formula	space group	functional	direction-averaged hole mass [m0]
melilite-type Ba₂Ge₂O₇Zn	-	r2SCAN+rVV10, without spin-orbit coupling, averaged at 300 K, over all directions	4.46
spinel zinc gallium oxide	Fd3̄m	r2SCAN, without spin-orbit coupling, averaged at 300 K, over all directions	2.07
Mg₂O₃Zn	P3̄m1	r2SCAN, averaged at 300 K, over all directions	2.73
AsNaS₂	P2₁/c	r2SCAN, averaged at 300 K, over all directions	1.56
Ag₈Br₄₈Cs₁₆LaSc₇	Fm3̄m	r2SCAN, without spin-orbit coupling, averaged at 300 K, over all directions	0.94
LiLa(CN2)2	P21/m	r2SCAN+rVV10, without spin-orbit coupling, averaged at 300 K, over all directions	1.11
AlCuHg₂Te₄	Pmn2₁	r2SCAN+rVV10, without spin-orbit coupling, averaged at 300 K, over all directions	0.75
LiS₂Tb	R3̄m	r2SCAN, averaged at 300 K, over all directions	0.91